DFT results

## tetragonal Ba$_{2}$ZrTiO$_{6}$ (P4mm), $\mathrm{N_{O}}$ center (next to 1 Ti), substituted fraction x = 1/24
DFT (PBEsol) results
substitution energy: 5.31 eV

## CrBr$_{3}$, two-dimensional structure
DFT (PBEsol) results
highest spin moment of any atom: 2.850 μB

## monoclinic ZrSnSe$_{4}$ (P2/m), two-dimensional structure, 1 layer thick
DFT (LDA) results
heat of formation: -0.73 eV per atom

## MgZnO2 (P-4m2), Cu substituting for Zn, 1 in 8
revPBE results
computed widest gap in the density of states around E$_{F}$: 1.281 eV
computed E$_{gap}$ (HOMO-LUMO): 0.000 eV
experimental value: Mg0.5Zn0.5O (alloy): band gap = 4.5 eV (film)